Simulation summary

Formula; Symmetry; Theory; Result
monoclinic BaNiP; #14; r²SCAN; "electric field gradient V_zz at Ba -4.51 ×10²¹ V/m²; Ba quadrupolar asymmetry parameter η_Q 0.69; magnitude of C_Q(Ba) 25.7 MHz; position of the highest-frequency peak in the barium NQR spectrum 13.8 MHz; electric field gradient V_zz at Ni -3.47 ×10²¹ V/m²; Ni quadrupolar asymmetry parameter η_Q 0.27"
rhombohedral AlLi4O8Rh3; #166; r²SCAN; "electric field gradient V_zz at Al 0.65 ×10²¹ V/m²; Al quadrupolar asymmetry parameter η_Q 0.00; magnitude of C_Q(Al) 2.32 MHz; position of the highest-frequency peak in the aluminum NQR spectrum 0.696 MHz; electric field gradient V_zz at Rh -2.17 ×10²¹ V/m²; Rh quadrupolar asymmetry parameter η_Q 0.85"
orthorhombic AgBiGeTe3; #44; r2SCAN+rVV10; "electric field gradient V_zz at Ge 1.36 ×10²¹ V/m²; Ge quadrupolar asymmetry parameter η_Q 0.01; magnitude of C_Q(Ge) 6.44 MHz; position of the highest-frequency peak in the germanium NQR spectrum 1.07 MHz"
rhombohedral La3PuRb3Se8; #166; r2SCAN+rVV10; "electric field gradient V_zz at Rb -4.00 ×10²¹ V/m²; Rb quadrupolar asymmetry parameter η_Q 0.14; magnitude of C_Q(Rb) 12.9 MHz; position of the highest-frequency peak in the rubidium NQR spectrum 6.48 MHz; electric field gradient V_zz at La 6.08 ×10²¹ V/m²; La quadrupolar asymmetry parameter η_Q 0.25"